[PBEsol] hexagonal AlRhU [#189], +2.25% strain applied along the [0001] axis: mean transverse strain = -0.978 %
[r2SCAN] rhombohedral NbO4Zr [#166], +2% strain applied along the [0001] axis: mean transverse strain = -0.799 %